Simulation summary

Crystal & Symmetry & System & Functional & Remark & IP [eV] \\
\hline
Mg2SiSe6S & R3 & sheet, layer number N = 1 & DFT-LDA & doubtful & 5.93 \\
Sc2AlN3 & - & (10-10) film, film thickness ~8 Å, {211}-oriented with respect to the parent cubic axes, Ga in place of the outermost Sc & HSE & - & 5.79 \\